{"formula": "H/GaAs(110) with 11.8 H atoms nm⁻² adsorbed on the originally clean surface", "case": "lateral cell area of 1.35 nm²", "xc": "r²SCAN+rVV10", "remark": "a rebuilt layer, which a real surface needn't reach; from a provisional projection", "mean ICOHP in the starting surface of the arsenic–gallium back bonds that remain intact, surface As subsequently bonded to 1 added H [eV]": -5.16, "mean ICOHP of the intact As–Ga back bonds after modification, for surface As bonded to 1 added H [eV]": -4.90}